Calculated properties

[r2SCAN+rVV10] Hg3Cd8ReTe12 [P1]: net magnetization = 0.2 Bohr magnetons per atom
[r2SCAN] Fe3B2 [P4/mbm]: net magnetization = 1.4 Bohr magnetons per atom
[r2SCAN] Y6MnTe2 [P-62m]: net magnetization = 0.1 Bohr magnetons per atom
[r2SCAN] palladium(IV) oxide [Pnnm]: net magnetization = 0.0 Bohr magnetons per atom